HZO (HfZrO₄) (Pc), hydrogen at an interstitial site paired with the oxygen self-interstitial, polar orthorhombic phase, Hf and Zr in alternate (001) planes, charge 0, spin 1/2, about C1 symmetry, nucleus: H with 1 O at 0.99 Å and 1 Zr at 2.27 Å, part of the defect, 3.2 Å from the atom with the most spin by DD-PBE0 on HSE06 geometries (remark: this charge is never the stable one) → isotropic ¹H hyperfine coupling a 3.85 MHz, axial ¹H hyperfine coupling b (A∥ = a + 2b) 2.25 MHz, net spin on the atom (in its Voronoi cell) 0.003 electrons
gaseous PtI4, name: platinum tetraiodide by B2GP-PLYP-D3(BJ)//ωB97X-D3(BJ) (remark: not checked against measurements; probably a little low, as the bonds to iodine come out too short) → vertical electron affinity 3.86 eV, anion vertical detachment energy 4.10 eV
TiAs2-type hafnium diantimonide, crystal structure from r2SCAN, cell edges c, a, b in order of increasing length by LAK → product ρλ of resistivity and mean free path (constant mean free path, along a) 128 ×10⁻¹⁶ Ω m², product ρλ of resistivity and mean free path (constant mean free path, along b) 61.6 ×10⁻¹⁶ Ω m², product ρλ of resistivity and mean free path (constant mean free path, along c) 77.4 ×10⁻¹⁶ Ω m², product ρλ of resistivity and mean free path (constant mean free path, from the conductivity's mean over directions) 81.2 ×10⁻¹⁶ Ω m²
wurtzite gallium nitride (P6₃mc), boron on the gallium site paired with hydrogen at an interstitial site, charge +1, Cs symmetry, local vibrational mode: the 6th highest of 13, a bend or wag of H across its bond to N by r2SCAN (remark: may lie within the host's longitudinal optical band) → share of the mode's kinetic energy (on the defect's H) 0.56, share of the mode's kinetic energy (on an N 1.01 Å from the defect's H) 0.27, share of the mode's kinetic energy (on an N 1.52 Å from the defect's B, the higher in share of 2 such) 0.04, share of the mode's kinetic energy (on the defect's B) 0.04, share of the mode's kinetic energy (on an N 1.52 Å from the defect's B, the lower in share of 2 such) 0.03, angle of the motion from the c axis (for the defect's H) 89 degrees
gas-phase electron-impact dissociative ionization e + ScH₂(OH) → ScH₂⁺ + OH + 2e by ωB97M-V//ωB97X-D3(BJ) (remark: not checked against measurements; a ground state's spin is unsure) → thermochemical threshold energy at 0 K 12.25 eV
amorphous In-Ga-Zn oxide (In:Ga:Zn = 5:1:3), In atom (neighbours O at 2.14, 2.15, 2.15, 2.15, 2.18 and 2.46 Å; nearest metal In at 3.23 Å; 3.75 Å from the defect) at interstitial H (charge 0; as H on metal; nearest metals Zn at 1.7 Å, In at 2.7 Å, In at 2.9 Å, Zn at 2.9 Å and In at 3.5 Å) by LAK on r²SCAN geometries (remark: a learned potential made the glass; the structure isn't a minimum in HSE06; this form is never the stable one in HSE06) → net s spin on the atom (in its PAW sphere) -0.001 electrons, net p spin on the atom (in its PAW sphere) -0.001 electrons, net d spin on the atom (in its PAW sphere) 0.001 electrons
a free-standing (110) film of 8 cation layers cut from monoclinic (P21/c) ZrO2, with 1 HF taken up on each face per 39 Å² cell by PBEsol on r²SCAN+rVV10 geometries (remark: not checked against measurements; sensitive to the arrangement of H) → magnitude of the difference between its faces' vacuum levels 0.00 eV
Hf at the (10-11)[1-210] symmetric tilt grain boundary in hcp Ru, substituting on the most open Ru site, one solute atom per 0.66 nm² by r2SCAN (remark: this method missed its lab check) → segregation energy from a substitutional site in bulk Ru (negative if bound) -0.52 eV
amorphous indium gallium zinc oxide with an atomic ratio of In:Ga:Zn = 2:1:1, Zn atom (neighbours O at 1.95, 2.00 and 2.01 Å; H at 1.65 Å; nearest metal Zn at 3.02 Å; 1.65 Å from the defect) at an O vacancy holding one H (charge -1; as H on metal; the missing O was bonded to 1 In, 1 Ga and 2 Zn; nearest metals In at 1.8 Å, Zn at 2.0 Å, Zn at 2.3 Å, Ga at 2.7 Å and Ga at 3.5 Å) by r2SCAN (remark: not checked against measurements; a learned potential made the glass; it may ionize in a larger cell; metals trap two of the electrons, and in HSE06 such forms are almost never as stable as charge +1; without the cell's charged background, about 0.2 eV higher per unit of positive charge; with the core hole its sign may differ) → initial-state Zn 1s binding-energy shift (relative to its element's mean in the defect-free film) 0.57 eV, initial-state Zn 1s binding-energy shift (relative to the same atom without the defect) 0.51 eV
GaSb (F-43m), coherent twin boundary on (111), a rotation twin, with 2×10²⁰ free electrons per cm³ by PBEsol on r²SCAN geometries (remark: not checked against measurements) → fault energy 22.5 mJ/m²
h-boron nitride, carbon on the nitrogen site, at the measured lattice, charge 0, spin 1/2, about D3h symmetry, nucleus: B with 2 N at 1.44 Å and 1 C at 1.51 Å, 1.51 Å from the atom with the most spin, mean of 3 alike by HSE06 (remark: in a test radical the isotropic part was over 25% off the all-electron value) → isotropic ¹¹B hyperfine coupling a -19.3 MHz, axial ¹¹B hyperfine coupling b (A∥ = a + 2b) -2.22 MHz
the gas-phase reaction Cr(CO)5(PMe3) → Cr(CO)4(PMe3) + CO by ωB97M(2)//PBE0-D3(BJ) (remark: this method missed its lab check) → bond dissociation enthalpy at 298 K 194.3 kJ/mol
3C-silicon carbide (F4̄3m), silicon monovacancy (V_Si), +2 charge state, 1 × 10²⁰ defects per cm³, excluding phonon scattering by free carriers by HSE06 (partly with r²SCAN force constants) + T-matrix and Boltzmann transport (remark: the same calculation in r2SCAN missed its lab check on dopants that give free carriers; the defect's scattering is probably a little low; may not be converged in the phonon mesh; the change in the bonds probably reaches beyond the atoms calculated; rough, as its electronic state depends on the k-points; a lower structure may have been missed; this charge state may not be the stable one) → reduction of the lattice thermal conductivity at 300 K 67 %, added thermal resistivity at 300 K 3.7 m K/kW
clean C54-TiSi₂(001) slab, surface Ti atom (bonded to 8 Si, and to F of the adsorbate; 0.1 Å above the adsorbate-free surface's top heavy atom; one of 2 alike) beside intact adsorbed BF3, adsorbate coverage of 0.64 per nm² by r²SCAN ΔSCF on r²SCAN+rVV10 geometries (remark: its lab check passed, but had no case like this; the thin slab distorts; the surface is metastable, as it has a lower form) → core-level Ti 2p3/2 binding-energy shift (relative to the substrate's own line) 0.78 eV, initial-state part of the Ti 2p3/2 shift (relative to the substrate's own line) 1.17 eV, final-state (screening) part of the Ti 2p3/2 shift (relative to the substrate's own line) -0.39 eV
La- and Nb-codoped o-HfO₂ (Pca2₁), La at 6.25% and Nb at 6.25% of the cation sublattice, fully relaxed, single Hf₂₈La₂Nb₂O₆₄ SQS by HSE06 (remark: not checked against measurements) → lattice constant a 5.274 Å, lattice constant b 5.071 Å, lattice constant c 5.097 Å
W segregant at the Σ3 (111)[11̄0] STGB in bcc Mo, substitutional at the most open Mo site, one solute per 0.69 nm² by r2SCAN (remark: this method missed its lab check) → segregation energy from a substitutional site in bulk Mo (negative if bound) 0.12 eV
amorphous InGaZnO₄ quenched at 270 K/ps, O atom (bonded to 1 In, 2 Ga and 1 Zn; 2.65 Å from the defect) at interstitial H (charge -1; as H on metal; nearest metals Zn at 1.7 Å, Zn at 1.7 Å, Zn at 2.4 Å, Zn at 2.5 Å and Zn at 3.0 Å) by r2SCAN (remark: not checked against measurements; a learned potential made the glass; usually not the lowest form at this charge; without the cell's charged background, about 0.2 eV higher per unit of positive charge; with the core hole its sign may differ) → initial-state O 1s binding-energy shift (relative to its element's mean in the defect-free film) 0.08 eV, initial-state O 1s binding-energy shift (relative to the same atom without the defect) -0.25 eV
hydrogen-passivated Si(100)-2×1 surface with a single H on every dimer atom, surface Si atom (bonded to 3 Si, and to Si of the adsorbate; level with the adsorbate-free surface's top heavy atom) beside the adsorbed product of the step Si-H* + Si(nPr)(OMe)3 → Si-Si(nPr)(OMe)2* + MeOH, adsorbate coverage of 0.85 per nm² by HSE06 ΔSCF on r²SCAN+rVV10 geometries (remark: its lab check passed, but had no case like this; the product may have lower forms) → core-level Si 2p3/2 binding energy (from the vacuum level of the adsorbate-free surface, calibrated to one measured line) 103.89 eV, core-level Si 2p3/2 binding-energy shift (relative to the substrate's own line) -0.02 eV
the sublimation Ti2(OiPr)6Cl2(s) → Ti2(OiPr)6Cl2(g), molecular crystal, space group P43212, 4 formula units per primitive cell by rev-vdW-DF2 (remark: this method missed its lab check on differences between like compounds; probably too high, as the crystal has no thermal expansion or disorder; a very soft mode may overstate the entropy and pressure) → sublimation entropy at 298 K and 1 bar 247 J/(mol K)
gaseous Zr(SiH2F)F3 by ωB97X-D3(BJ) → dipole moment 1.52 D
lead (Pb) (Fm3̄m), structure optimized with r2SCAN by LAK + Boltzmann transport with a constant relaxation time (remark: the same calculation in r2SCAN missed its lab check on Hall coefficients for a constant mean free path; the mean Hall coefficient's sign depends on the scattering that is assumed) → ordinary weak-field Hall coefficient at 295 K (negative if electron-like) -0.167 ×10⁻¹⁰ m³/C
clean In₂O₃(111) (bixbyite, space group Ia-3), surface O atom (bonded to 3 In, and to Si of the adsorbate; 0.2 Å above the adsorbate-free surface's top heavy atom) beside reacted SiMe3Cl (split into C3H9Si (on O) and Cl (on In)), adsorbate coverage of 0.56 per nm² by r²SCAN+rVV10 (remark: other products may be lower) → shortest bond length O-In 2.32 Å, longest bond length O-In 2.33 Å, bond length O-Si (to the adsorbate) 1.70 Å
Co(cyclo[CCHCHCHCH])(CO)2 adsorbed on Co/Si-terminated CoSi2(110) by r²SCAN+rVV10//rev-vdW-DF2 (remark: the same calculation in rev-vdW-DF2 missed its lab check) → formation energy (against Co(s), CH4(g), H2O(g) and H2(g)) 8.91 eV
Ca + Mn system (two neutral atoms in free space), lowest-energy spin-unrestricted solution found by scalar-relativistic LDA (remark: unlike r2SCAN's) → net number of unpaired spins (2.4 Å apart) 3